First-principles data

Zr6CCl14 (Cmce) | r²SCAN+rVV10 | ρ: 3.47 g/cm³ | signed distance to the hull of all other phases (positive above): -93 meV atom⁻¹ | atomisation energy per atom: 5.09 eV/atom
ordered CoTe₀.₅Se₀.₅ (#99) | r²SCAN+rVV10 | V/N: 20.1 Å^3/atom